Calculated properties

Compound; System; Method; Remark; Result
amorphous In-Ga-Zn oxide (In:Ga:Zn = 10:1:1); In atom (bonded to 5 O at 2.04 to 2.38 Å), defect-free, quenched sample 4; LAK on r²SCAN geometries; "such values missed their lab check, which had only other elements; a learned potential made the glass"; ¹¹⁵In nuclear quadrupole coupling constant (C_Q) -307 MHz
amorphous InGaZnO4; "In atom (bonded to 5 O; 3.92 Å from the defect) at interstitial H (charge -1; as H on metal; nearest metals Zn at 1.6 Å, Zn at 1.8 Å, Ga at 2.6 Å, Zn at 2.7 Å and In at 3.2 Å)"; LAK on r²SCAN geometries; "such values missed their lab check, which had only other elements; a learned potential made the glass; usually not the lowest form at this charge; the sign means little, as η is near 1"; ¹¹⁵In nuclear quadrupole coupling constant (C_Q) 154 MHz
amorphous In-Ga-O with In:Ga = 1:1; "In atom (bonded to 5 O and 1 H; to 6 O without the defect; 2.05 Å from the defect) at an O vacancy holding one H (charge -1; as H on metal; the missing O was bonded to 4 In; nearest metals In at 2.1 Å, In at 2.3 Å, In at 2.3 Å, In at 2.6 Å and Ga at 3.1 Å)"; HSE06 on r²SCAN geometries; "such values missed their lab check, which had only other elements; a learned potential made the glass; it may ionize in a larger cell; metals trap two of the electrons, and in HSE06 such forms are almost never as stable as charge +1"; ¹¹⁵In nuclear quadrupole coupling constant (C_Q) 204 MHz
a-In–Ga–Zn–O with cation ratio In:Ga:Zn = 4:1:1; "In atom (bonded to 5 O; 3.51 Å from the defect) at an O vacancy (charge 0; the missing O was bonded to 2 In, 1 Ga and 1 Zn; nearest metals Ga at 1.3 Å, In at 2.0 Å, In at 2.4 Å, Zn at 2.5 Å and In at 3.5 Å)"; LAK on r²SCAN geometries; "such values missed their lab check, which had only other elements; a learned potential made the glass"; ¹¹⁵In nuclear quadrupole coupling constant (C_Q) -188 MHz
amorphous In-Ga-Zn oxide (In:Ga:Zn = 2:2:1); "In atom (with a share of the trapped electrons; neighbours O at 2.06, 2.14, 2.20 and 2.28 Å; nearest metal In at 2.74 Å; 3.97 Å from the defect) at interstitial H (charge -1; as a hydroxyl; nearest metals In at 2.6 Å, Ga at 2.7 Å, In at 2.8 Å, In at 2.9 Å and In at 2.9 Å)"; LAK on r²SCAN geometries; "such values missed their lab check, which had only other elements; a learned potential made the glass; the structure isn't a minimum in HSE06; metals trap two of the electrons, and in HSE06 such forms are almost never as stable as charge +1; includes a lasting rearrangement of the glass; the sign means little, as η is near 1"; "¹¹⁵In nuclear quadrupole coupling constant (C_Q) 112 MHz; quadrupole asymmetry parameter η 0.88"
a-In–Ga–Zn–O with cation ratio In:Ga:Zn = 5:1:3; "In atom (bonded to 5 O and 1 H; to 5 O without the defect; 2.29 Å from the defect) at an O vacancy holding one H (charge +1; as H on metal; the missing O was bonded to 3 In and 1 Ga; nearest metals Ga at 1.8 Å, In at 2.2 Å, In at 2.3 Å, In at 2.3 Å and In at 3.4 Å)"; LAK on r²SCAN geometries; "such values missed their lab check, which had only other elements; a learned potential made the glass"; ¹¹⁵In nuclear quadrupole coupling constant (C_Q) -292 MHz
a-In–Ga–Zn–O with cation ratio In:Ga:Zn = 2:1:1; "In atom (bonded to 5 O; 2.90 Å from the defect) at interstitial H (charge -1; as a hydroxyl; nearest metals Ga at 2.4 Å, In at 2.7 Å, In at 2.9 Å, Zn at 2.9 Å and In at 3.1 Å)"; HSE06 on r²SCAN geometries; "such values missed their lab check, which had only other elements; a learned potential made the glass; the structure isn't a minimum in HSE06; it may ionize in a larger cell; metals trap two of the electrons, and in HSE06 such forms are almost never as stable as charge +1; includes a lasting rearrangement of the glass; the sign means little, as η is near 1"; ¹¹⁵In nuclear quadrupole coupling constant (C_Q) -128 MHz
amorphous In-Zn-O with In:Zn = 1:2; "In atom (bonded to 6 O; 3.22 Å from the defect) at interstitial H (charge -1; as H on metal; nearest metals Zn at 1.6 Å, In at 2.3 Å, In at 2.5 Å, Zn at 2.8 Å and In at 3.1 Å)"; HSE06 on r²SCAN geometries; "such values missed their lab check, which had only other elements; a learned potential made the glass; the structure isn't a minimum in HSE06; usually not the lowest form at this charge; includes a lasting rearrangement of the glass"; ¹¹⁵In nuclear quadrupole coupling constant (C_Q) 223 MHz